DFT results

When ZrTiN2 in P4/mmm, #123 is calculated with DFT (r2SCAN), the cell volume per atom is 10.9 Å^3/atom.
We ran DFT (r2SCAN) on Sc3AlN4 in C2/m, #12 ((001)-plane biaxial strain: -0.8%) and found that its cell volume per atom is 10.5 Å^3/atom.
When Li2NiIn in F-43m, #216 is calculated with DFT-PBE, the cell volume per atom is 15.0 Å^3/atom.
We ran LAK on Pb3Si in P3m1 (remark: doubtful: it includes the strain energy of another functional's geometry) and found that its ΔEf is 0.39 eV per atom.
When Nb4CN3 in P3m1 (-2.25% biaxial strain in the (0001) plane) is calculated with DFT-PBE, the lattice strain Δd/d0 of the (0001) planes is 1.711 %.
When ZrCoAs in F-43m, #216 is calculated with DFT-PBE (remark: doubtful), the me* is 2.38 m0.
We ran DFT-PBEsol on MgSiCSe in R3m (on the lattice of MgGeCSe) (remark: without LO-TO splitting) and found that its ω_max(Γ) is 969 1/cm.
We ran r2SCAN+D3(BJ) on Sc2InN3 in P-3m1, #164 ((10-10)-plane biaxial strain: +1%) and found that its relative permittivity εr (electronic contribution, averaged over directions) is 8.531 and its mean long-wavelength refractive index is 2.921.
When Cd2BeSSe2 in I-4m2, #119 is calculated with SevenNet-l3i5 (machine-learned potential) (remark: without LO-TO splitting), the ω_max(Γ) is 477 1/cm.
When Pb2ScNbO6 in Pmm2, #25 is calculated with DFT (r2SCAN), the mass density is 7.727 g/cm^3, the average nearest-neighbor distance is 2.040 Å, the cell length a is 4.017 Å, the unit-cell edge length b is 8.087 Å, the length of lattice vector c is 4.289 Å and the average distance from the Sc site to its 5 nearest neighbors is 2.074 Å.
We ran PBE+D3(BJ) on Al4B4N4As3P in P-6m2 (+4.5% biaxial strain in the (0001) plane, other dimensions held) and found that its ΔE vs. the undeformed cell is 92.61 meV per atom and its average in-plane stress (tensile positive) is 20.07 GPa.
When Mn2ZrTiO6 in R3, #146 (biaxially strained by +1.5% in the (0001) plane, cell otherwise fixed) is calculated with DFT (LDA), the average nearest-neighbor distance is 1.990 Å, the shortest Ti–neighbor distance in the first coordination shell is 1.902 Å and the longest Ti–neighbour distance in the first coordination sphere is 2.086 Å.